First-principles data

Formula & Space group & Theory & Remark & Result \\
\hline
BaMgAg5P2 & P4/mmm, tetragonal & DFT-r2SCAN & doubtful: it includes the strain energy of another functional's geometry & ΔHf -0.32 eV atom⁻¹ \\
RhPd5 & Cmmm, orthorhombic & DFT-PBEsol & - & bulk modulus 218 GPa \\